At the HSE06 on r²SCAN geometries level, an O atom (bonded to 2 In and 1 Zn; 2.89 Å from the defect) at an O vacancy holding one H (charge -1; as H on metal; the missing O was bonded to 2 In and 1 Ga; nearest metals Ga at 1.6 Å, In at 2.3 Å, Ga at 3.3 Å, In at 3.6 Å and In at 3.7 Å) in low-density amorphous InGaZnO4 (4.75 g/cm³) (remark: such values missed their lab check; a learned potential made the glass; metals trap two of the electrons, and in HSE06 such forms are almost never as stable as charge +1) shows a ¹⁷O NMR quadrupolar coupling parameter C_Q of 5.11 MHz.
At the LAK on r²SCAN geometries level, an O atom (bonded to 1 In, 2 Ga and 1 Zn at 1.83 to 2.27 Å) in amorphous In-Ga-Zn-O (In:Ga:Zn = 2:1:1) (pristine, quenched model 3) (remark: such values missed their lab check; a learned potential made the glass; the sign means little, as η is near 1) shows a ¹⁷O NMR quadrupolar coupling parameter C_Q of -3.37 MHz.
According to HSE06 on r²SCAN geometries, an O atom (bonded to 1 In, 2 Ga and 1 Zn; 3.96 Å from the defect) at interstitial H (charge -1; as a hydroxyl; nearest metals Ga at 2.4 Å, Zn at 2.5 Å, Zn at 2.5 Å, In at 2.6 Å and Ga at 2.8 Å) in amorphous In-Ga-Zn-O (In:Ga:Zn = 1:2:1) (remark: such values missed their lab check; a learned potential made the glass; metals trap two of the electrons, and in HSE06 such forms are almost never as stable as charge +1) has a ¹⁷O NMR quadrupolar coupling parameter C_Q of -2.28 MHz.
According to LAK on r²SCAN geometries, an O atom (bonded to 2 In and 1 Zn; 2.64 Å from the defect) at interstitial H (charge -1; as H on metal; nearest metals Zn at 1.8 Å, In at 1.9 Å, Zn at 3.0 Å, Zn at 3.1 Å and In at 3.2 Å) in amorphous In-Ga-Zn-O (In:Ga:Zn = 4:2:3) (remark: such values missed their lab check; a learned potential made the glass; usually not the lowest form at this charge) has a ¹⁷O NMR quadrupolar coupling parameter C_Q of 4.40 MHz.
According to HSE06 on r²SCAN geometries, an O atom (bonded to 2 In and 1 Ga; to 2 In, 1 Ga and 1 Zn without the defect; 2.84 Å from the defect) at an O vacancy holding one H (charge +1; as H on metal; the missing O was bonded to 1 In and 2 Ga; nearest metals Ga at 1.8 Å, In at 2.3 Å, Ga at 2.7 Å, In at 3.6 Å and In at 3.6 Å) in amorphous In-Ga-Zn-O (In:Ga:Zn = 4:1:1) (remark: such values missed their lab check; a learned potential made the glass) has a ¹⁷O NMR quadrupolar coupling parameter C_Q of 4.50 MHz.
According to LAK on r²SCAN geometries, an O atom (bonded to 2 In and 1 Ga; 3.38 Å from the defect) at an O vacancy holding one H (charge +1; as H on metal; the missing O was bonded to 2 In and 1 Ga; nearest metals Ga at 1.8 Å, In at 2.6 Å, In at 2.6 Å, Ga at 2.9 Å and In at 3.6 Å) in amorphous In-Ga oxide (In:Ga = 3:1) (remark: such values missed their lab check; a learned potential made the glass) has a ¹⁷O NMR quadrupolar coupling parameter C_Q of 4.95 MHz.
At the r²SCAN with semicore states level, an O atom (bonded to 2 In and 1 Zn at 1.89 to 2.11 Å) in amorphous In-Ga-Zn-O (In:Ga:Zn = 3:2:1) (pristine, quenched model 2) (remark: such values missed their lab check; a learned potential made the glass) shows a ¹⁷O NMR quadrupolar coupling parameter C_Q of 6.30 MHz.
At the LAK on r²SCAN geometries level, an O atom (bonded to 1 In and 3 Zn at 1.92 to 2.15 Å) in amorphous In-Ga-Zn-O (In:Ga:Zn = 1:1:4) (pristine, quenched model 2) (remark: such values missed their lab check; a learned potential made the glass) shows a ¹⁷O NMR quadrupolar coupling parameter C_Q of -3.20 MHz.
At the r²SCAN level, an O atom (bonded to 2 In and 2 Zn; 3.73 Å from the defect) at interstitial H (charge +1; as a hydroxyl; nearest metals In at 2.5 Å, In at 2.7 Å, In at 2.8 Å, Zn at 2.8 Å and In at 2.9 Å) in amorphous In-Ga-Zn-O (In:Ga:Zn = 2:1:2) (remark: such values missed their lab check; a learned potential made the glass; includes a lasting rearrangement of the glass) shows a ¹⁷O NMR quadrupolar coupling parameter C_Q of -1.25 MHz and an EFG asymmetry parameter η of 0.56.
At the r²SCAN level, an O atom (bonded to 1 In and 3 Zn; 3.29 Å from the defect) at interstitial H (charge -1; as a hydroxyl; nearest metals Zn at 2.5 Å, Zn at 2.5 Å, In at 2.5 Å, Zn at 2.6 Å and Zn at 2.8 Å) in In-Zn-O in the amorphous phase (In:Zn at. ratio 1:2) (remark: such values missed their lab check; a learned potential made the glass; metals trap two of the electrons, and in HSE06 such forms are almost never as stable as charge +1) shows a ¹⁷O NMR quadrupolar coupling parameter C_Q of 1.85 MHz and an EFG asymmetry parameter η of 0.28.
According to HSE06 on r²SCAN geometries, an O atom (bonded to 1 In and 2 Zn; 2.31 Å from the defect) at interstitial H (charge -1; as a hydroxyl; nearest metals Zn at 2.4 Å, Zn at 2.4 Å, Zn at 2.6 Å, In at 2.6 Å and In at 2.7 Å) in amorphous In-Ga-Zn oxide (In:Ga:Zn = 3:1:2) (remark: such values missed their lab check; a learned potential made the glass; it may ionize in a larger cell; metals trap two of the electrons, and in HSE06 such forms are almost never as stable as charge +1) has a ¹⁷O NMR quadrupolar coupling parameter C_Q of 4.70 MHz.
At the r²SCAN level, an O atom (bonded to 1 In and 3 Zn at 2.01 to 2.16 Å) in In-Zn-O in the amorphous phase (In:Zn at. ratio 1:3) (pristine, quenched model 1) (remark: such values missed their lab check; a learned potential made the glass) shows a ¹⁷O NMR quadrupolar coupling parameter C_Q of 2.01 MHz and an EFG asymmetry parameter η of 0.69.
According to HSE06 on r²SCAN geometries, an O atom (bonded to 2 In and 1 Ga; 2.99 Å from the defect) at an O vacancy holding one H (charge +1; as H on metal; the missing O was bonded to 1 In, 1 Ga and 2 Zn; nearest metals Zn at 1.6 Å, In at 2.0 Å, Ga at 2.5 Å, Zn at 3.1 Å and Zn at 3.3 Å) in amorphous In-Ga-Zn-O (In:Ga:Zn = 1:1:2) (remark: such values missed their lab check; a learned potential made the glass; includes a lasting rearrangement of the glass) has a ¹⁷O NMR quadrupolar coupling parameter C_Q of 5.19 MHz.
According to r²SCAN, an O atom (bonded to 3 Ga at 1.86 to 1.95 Å) (the 3rd highest in coupling of 3 such) in amorphous Ga2O3 (a-Ga2O3) (pristine, quenched model 1) (remark: such values missed their lab check; a learned potential made the glass) has a ¹⁷O NMR quadrupolar coupling parameter C_Q of 4.98 MHz and an EFG asymmetry parameter η of 0.73.
According to r²SCAN, an O atom (bonded to 3 Ga; 2.90 Å from the defect) at an O vacancy (charge 0; the missing O was bonded to 2 Ga and 2 Zn; nearest metals Ga at 1.4 Å, Ga at 1.6 Å, Zn at 2.1 Å, Zn at 2.6 Å and Ga at 3.4 Å) in amorphous Ga-Zn oxide (Ga:Zn = 2:1) (remark: such values missed their lab check; a learned potential made the glass) has a ¹⁷O NMR quadrupolar coupling parameter C_Q of 5.42 MHz and an EFG asymmetry parameter η of 0.25.
According to HSE06 on r²SCAN geometries, an O atom (bonded to 2 Ga and 1 Zn; to 3 Ga and 1 Zn without the defect; 2.02 Å from the defect) at interstitial H (charge -1; as a hydroxyl; nearest metals Ga at 2.4 Å, Ga at 2.6 Å, Ga at 2.6 Å, Ga at 2.8 Å and Zn at 2.8 Å) in amorphous Ga-Zn oxide (Ga:Zn = 5:1) (remark: such values missed their lab check; a learned potential made the glass; it may ionize in a larger cell; metals trap two of the electrons, and in HSE06 such forms are almost never as stable as charge +1; includes a lasting rearrangement of the glass) has a ¹⁷O NMR quadrupolar coupling parameter C_Q of 3.70 MHz.
At the r²SCAN with semicore states level, an O atom (bonded to 2 Ga and 1 Zn at 1.84 to 1.98 Å) in amorphous In-Ga-Zn-O (In:Ga:Zn = 2:3:1) (pristine, quenched model 2) (remark: such values missed their lab check; a learned potential made the glass) shows a ¹⁷O NMR quadrupolar coupling parameter C_Q of 5.99 MHz.
According to r²SCAN, an O atom (neighbours Zn at 2.00 Å (which has 4 O), In at 2.08 Å (5 O), Zn at 2.10 Å (4 O), In at 2.13 Å (6 O); 3.52 Å from the defect) at interstitial H (charge -1; as H on metal; nearest metals Zn at 1.7 Å, In at 2.0 Å, In at 2.6 Å, Zn at 3.0 Å and Ga at 3.1 Å) in amorphous In-Ga-Zn-O (In:Ga:Zn = 5:1:6) (remark: such values missed their lab check; a learned potential made the glass; usually not the lowest form at this charge) has a ¹⁷O NMR quadrupolar coupling parameter C_Q of 3.28 MHz and an EFG asymmetry parameter η of 0.47.
At the HSE06 on r²SCAN geometries level, an O atom (bonded to 3 In; 3.85 Å from the defect) at an O vacancy (charge 0; the missing O was bonded to 3 In; nearest metals In at 1.4 Å, In at 2.1 Å, In at 2.4 Å, In at 3.3 Å and In at 3.3 Å) in In-Zn-O in the amorphous phase (In:Zn at. ratio 2:1) (remark: such values missed their lab check; a learned potential made the glass) shows a ¹⁷O NMR quadrupolar coupling parameter C_Q of 5.61 MHz.